BaSrZnF6 in Imm2 by GLLB-SC (remark: doubtful) → reciprocal of the direction-averaged inverse hole effective mass 3.475 m0
Ga6PAs4Sb in Pmm2 by DFT-r2SCAN → reciprocal of the direction-averaged inverse hole effective mass 0.126 m0, Hill shear modulus 45.32 GPa, isotropic Young's modulus in the Voigt–Reuss–Hill (VRH) scheme 112.0 GPa, Poisson's ratio (Voigt–Reuss–Hill average) 0.236, theoretical Vickers hardness (Hv, empirical model) 6.843 GPa
tetragonal ZrSn2GeO8 in I-4 by DFT-r2SCAN (remark: doubtful) → reciprocal of the direction-averaged inverse hole effective mass 3.054 m0
monoclinic SnSeS4 in P2/m by r2SCAN+rVV10 (remark: doubtful) → reciprocal of the direction-averaged inverse hole effective mass 0.639 m0
rhombohedral Li4BaSb2 in R-3m by SCAN+rVV10 → reciprocal of the direction-averaged inverse hole effective mass 0.352 m0
trigonal RbSnAs in P3m1 by DFT-r2SCAN → reciprocal of the direction-averaged inverse hole effective mass 0.335 m0
monoclinic SnHf4O9 in C2 by AK13 → reciprocal of the direction-averaged inverse hole effective mass 3.091 m0
rock-salt CsF in Fm-3m, under biaxial strain of +2.25% in the (001) plane, other dimensions fixed by r2SCAN+SOC (remark: doubtful) → reciprocal of the direction-averaged inverse hole effective mass 1.958 m0
orthorhombic CdZrO3 in Pnma by optB88-vdW (remark: doubtful) → reciprocal of the direction-averaged inverse hole effective mass 4.756 m0
monoclinic SrNbF7 in P21/m by DFT-r2SCAN → reciprocal of the direction-averaged inverse hole effective mass 4.101 m0, ω_max(Γ) of the simulation cell 645.8 cm⁻¹
tetragonal Al6P5As in P-4m2 by rSCAN → reciprocal of the direction-averaged inverse hole effective mass 0.383 m0
trigonal ordered Ga0.5Al0.5N in P3m1, 9 GPa by DFT-PBEsol → reciprocal of the direction-averaged inverse hole effective mass 0.713 m0
MgCuP in P4/nmm by TPSS (remark: doubtful: the gap is so narrow that the bands may be inverted) → reciprocal of the direction-averaged inverse hole effective mass 0.144 m0
ScInAl2N4 in P-4m2 by BLYP → reciprocal of the direction-averaged inverse hole effective mass 1.042 m0
tetragonal Cs2AuCl in P4/mmm by DFT-PBEsol → reciprocal of the direction-averaged inverse hole effective mass 0.511 m0, Hill shear modulus 9.90 GPa, isotropic Young's modulus in the Voigt–Reuss–Hill (VRH) scheme 24.80 GPa, elastic stiffness coefficient c11 28.90 GPa, elastic stiffness coefficient c12 9.95 GPa
trigonal ordered RbSnP0.5Sb0.5 in P3m1 by MS2 (remark: doubtful: the gap is so narrow that the bands may be inverted) → reciprocal of the direction-averaged inverse hole effective mass 0.197 m0
hexagonal BaSr5O6 in P-62m by DFT-r2SCAN → reciprocal of the direction-averaged inverse hole effective mass 0.873 m0, ω_max(Γ) of the simulation cell 473.5 cm⁻¹, formation energy referenced to the P63/mmc phases of BaO and SrO 12.76 meV per atom
orthorhombic CsAlTe2 in Ama2 by EV93 (remark: doubtful) → reciprocal of the direction-averaged inverse hole effective mass 1.567 m0
monoclinic KNa2Au3C6 in C2/m by WC → reciprocal of the direction-averaged inverse hole effective mass 0.795 m0
triclinic ordered MgSn0.75Ge0.25Sb2 in P1 by DFT (LDA) (remark: doubtful: the gap is so narrow that the bands may be inverted) → reciprocal of the direction-averaged inverse hole effective mass 0.075 m0
Cs2AlH5 in P4/mmm by DFT (LDA) → reciprocal of the direction-averaged inverse hole effective mass 0.919 m0
monoclinic Cs4AuAgAs2 in C2/m by MS1 → reciprocal of the direction-averaged inverse hole effective mass 1.194 m0
Al2Ga2GeSb2Te in C2 by DFT (LDA) → reciprocal of the direction-averaged inverse hole effective mass 0.198 m0, formation energy referenced to the I-42m phases of Ga4GeSb2Te and Al4GeSb2Te 1.721 meV per atom
orthorhombic AgAuIn2Te4 in Fmm2 by mBEEF → reciprocal of the direction-averaged inverse hole effective mass 0.628 m0